| Crystal | System | Functional | Remark | Core-level Cu 2p3/2 binding energy (from the Fermi level, calibrated to one measured line) [eV] | Core-level Cu 2p3/2 binding-energy shift (relative to the substrate's own line) [eV] | Initial-state part of the Cu 2p3/2 shift (relative to the substrate's own line) [eV] | Final-state (screening) part of the Cu 2p3/2 shift (relative to the substrate's own line) [eV] |
|---|---|---|---|---|---|---|---|
| adsorbate-free Cu(100) | surface Cu atom (bonded to 8 Cu, and to O of the adsorbate; 0.1 Å above the adsorbate-free surface's top heavy atom) beside the adsorbed product of the step CoCp(CO)2 → Co(C5H5)(CO)* + CO*, surface coverage 0.99 nm⁻² | r²SCAN ΔSCF on r²SCAN+rVV10 geometries | its lab check passed, but had no case like this; the product may have lower forms | 932.43 | -0.38 | -0.66 | 0.28 |